Calculated properties

[harmonic transition-state theory on rev-vdW-DF2] step BF* + H* → HF* + B* on the (0001) facet of Ru (remark: this method missed its lab check on barriers): log10 of the forward rate coefficient in s⁻¹ per surface site at 200 °C, for unit coverages of the reactants = -12.8, log10 of the forward rate coefficient in s⁻¹ per surface site at 300 °C, for unit coverages of the reactants = -8.2, log10 of the forward rate coefficient in s⁻¹ per surface site at 400 °C, for unit coverages of the reactants = -5.0, 300 °C reverse rate constant per site at unit coverages, log10(k/s⁻¹) = 9.7